With HSE, we obtain for La on Al's site next to interstitial H in alpha-Al2O3 (space group R-3c) (charge 0, spin 1/2, about C1 symmetry, nucleus: O with 4 Al at 1.87 to 1.97 Å and 1 H at 2.02 Å, 2.02 Å from the atom with the most spin) (remark: this charge is never the stable one) an atomic p spin population ρp (PAW sphere) of 0.046 electrons.
With HSE, we obtain for a complex of a hydrogen interstitial and a nitrogen-for-oxygen substitution in HfO₂ (hafnium oxide) (space group Pca2₁) (charge +1, spin 1/2, on the O site with 3 Hf at a mean 2.10 Å, about C1 symmetry, nucleus: O with 3 Hf at 2.05 to 2.14 Å, 2.88 Å from the atom with the most spin) (remark: this charge is never the stable one; the electron may be partly the host's own) an atomic p spin population ρp (PAW sphere) of 0.020 electrons.
Calculations on B on N's site in BN (space group F-43m) (charge 0, spin 1, about Cs symmetry, nucleus: N with 4 B at 1.54 to 1.58 Å, 2.57 Å from the atom with the most spin, mean of 2 alike) with HSE (remark: the ground state is unsure) yield an atomic p spin population ρp (PAW sphere) of 0.035 electrons.
Calculations on a complex of an yttrium-for-zirconium substitution and a carbon-for-oxygen substitution in ordered Hf₀.₅Zr₀.₅O₂ (space group Pc) (polar orthorhombic phase, Hf and Zr in alternate (001) planes, charge +2, spin 1/2, on the O site with 2 Hf and 2 Zr at a mean 2.19 Å, about C1 symmetry, nucleus: O with 1 Zr at 2.09 Å, 2 Hf at 2.11 to 2.29 Å and 1 Y at 2.35 Å, 2.77 Å from the atom with the most spin) with HSE yield an atomic p spin population ρp (PAW sphere) of 0.022 electrons.